{"compound": "rhombohedral HfGe₂N₄", "space_group": "R3m, rhombohedral", "method": "SevenNet-l3i5 (machine-learned potential)", "formation energy from the elements [eV atom⁻¹]": -0.42}
{"compound": "θ-Al₂O₃(100) surface", "space_group": "C2/m, monoclinic", "system": "5.8 Å thick", "method": "WC", "electron affinity χ [eV]": 3.00, "expt.": "Al2O3 (phase not stated): electron affinity = 1.92 eV"}
{"compound": "2H beta-GaSe", "system": "freestanding sheet, N = 3 layers", "method": "DFT (LDA)", "electron affinity χ [eV]": 4.20, "expt.": "GaSe (phase not stated): electron affinity = 3.35 eV"}
{"compound": "trigonal NbSn₃S₈", "space_group": "P3̄m1, trigonal", "method": "vdW-DF-C09", "volume [Å3/atom]": 21.9}
{"compound": "tetragonal AgGaS₂(110) surface", "system": "8.0 Å thick", "method": "HSE06@PBE", "ionisation energy [eV]": 6.77}
{"compound": "tetragonal SiSe₂(110) surface", "space_group": "I4̄2d, tetragonal", "system": "10.0 Å thick", "method": "DFT-PBE", "mean nearest-neighbour (NN) spacing [Å]": 2.247, "distance between the top and bottom atomic planes of the slab [Å]": 10.45, "smallest interatomic separation [Å]": 2.094}
{"compound": "GaS", "system": "Fe on the Ga site in a sheet, on 1 of 18 sublattice sites", "method": "DFT-PBE", "remark": "doubtful", "electron affinity χ [eV]": 5.54}
{"compound": "Pt2HgSe3", "space_group": "P-3m1", "method": "DFT-r2SCAN", "a-axis lattice constant [Å]": 7.430, "unit cell dimension c [Å]": 5.403, "expt.": "a = 7.348, c = 5.295 Å (jacutingaite, powder X-ray diffraction)"}
{"compound": "monoclinic ordered InTe₀.₅Se₀.₅", "space_group": "Cm, monoclinic", "system": "freestanding sheet, N = 2 layers", "method": "r2SCAN+D3(BJ)", "cleaving energy [J m-2]": 0.24}
{"compound": "trigonal NiAl₂", "space_group": "P3̄m1, trigonal", "system": "neutral Ni-site vacancy, calculated in a cell of 27 atoms", "method": "r2SCAN+rVV10", "N(E) within ~0.4 eV of E_F [states/eV per atom]": 0.435}
{"compound": "orthorhombic ZrWSi₄", "space_group": "F222, orthorhombic", "method": "SCAN", "N(E) within ~0.4 eV of E_F [states/eV per atom]": 0.287}
{"compound": "orthorhombic Be₃La₂As₂P₂", "space_group": "Amm2, orthorhombic", "method": "SCAN", "N(E) within ~0.4 eV of E_F [states/eV per atom]": 0.189}
{"compound": "trigonal Al₆SbP₂As₃(101̄0) surface", "space_group": "P31m, trigonal", "system": "6.0 Å thick", "method": "PW91", "electron affinity χ [eV]": 4.51}
{"compound": "cubic NiH(001) surface", "space_group": "Fm3̄m, cubic", "system": "9.3 Å thick", "method": "BLYP", "surface energy [J m-2]": 0.96}
{"compound": "ZnAl2", "space_group": "Immm", "system": "Ge substituting for Al, 1 in 18", "method": "DFT (LDA)", "remark": "doubtful: it includes the strain energy of another functional's geometry", "substitution energy E_sub [eV]": 0.28}
{"compound": "monoclinic SiO₂(010) surface", "space_group": "Cc, monoclinic", "system": "8.8 Å thick", "method": "DFT-PBE", "electron affinity χ [eV]": 4.92, "expt.": "SiO2 (amorphous): electron affinity = 0.9 eV (298 K)"}
{"compound": "rhombohedral BiSbSTe₂", "space_group": "R3m, rhombohedral", "method": "PBE+D3(BJ)", "a-axis lattice constant [Å]": 4.194, "unit cell dimension c [Å]": 58.19, "calculated density [g/cm^3]": 6.948, "mean nearest-neighbour (NN) spacing [Å]": 2.945, "mean interlayer distance [Å]": 9.698}
{"compound": "FeB-type TiSi", "space_group": "Pnma", "system": "Sc substituting for Ti, 25% Sc", "method": "DFT-PBEsol", "N(E) within ~0.4 eV of E_F [states/eV per atom]": 0.504}
{"compound": "HfZrS4", "space_group": "P-3m1", "method": "PBE+D3(BJ)", "volume [Å3/atom]": 21.8}
{"compound": "orthorhombic PtNiAl₂", "space_group": "Pmn2₁, orthorhombic", "method": "DFT-PBEsol", "formation energy from the elements [eV atom⁻¹]": -0.77}
{"compound": "rutile (TiO₂)", "system": "(100) surface, 9.2 Å thick", "method": "RPBE", "remark": "doubtful: it includes the strain energy of another functional's geometry", "surface energy [J m-2]": 0.32, "expt.": "TiO2 (rutile, P42/mnm): mean surface energy = 2.2 J/m² (calorimetry)"}
{"compound": "trigonal YAl₂Si₂(112̄0) surface", "space_group": "P3̄m1, trigonal", "system": "4.2 Å thick", "method": "r2SCAN+SOC", "remark": "doubtful: it includes the strain energy of another functional's geometry", "surface energy [J m-2]": 1.14}
{"compound": "SnSSe", "space_group": "Cm", "system": "sheet, 2 layers", "method": "PBE+D3(BJ)", "average electron effective mass [m_e]": 0.34}
{"compound": "rutile VO₂(100) surface", "system": "4.5 Å thick", "method": "PET-OMat-S (machine-learned potential)", "surface energy [J m-2]": 1.00}